1. 4H-silicon carbide, Fe-on-Si substitution (Fe_Si), 4H structure, h site of the Si sublattice, defect charge +1, 1 unpaired e⁻, scattering by free carriers omitted, mean over directions: HSE06 (partly with r²SCAN force constants) + T-matrix and Boltzmann transport (remark: the same calculation in r2SCAN missed its lab check on dopants that give free carriers; the defect's scattering is probably a little low; leaves out scattering by the defect's spin or reorientation; from a small supercell, whose images affect the defect strongly) lattice thermal conductivity at 300 K (1e17 defects/cm³) 470 W/(m K), lattice thermal conductivity at 300 K (1e18 defects/cm³) 460 W/(m K), lattice thermal conductivity at 300 K (1e19 defects/cm³) 392 W/(m K), lattice thermal conductivity at 300 K (1e20 defects/cm³) 231 W/(m K), lattice thermal conductivity at 300 K (1e21 defects/cm³) 102 W/(m K)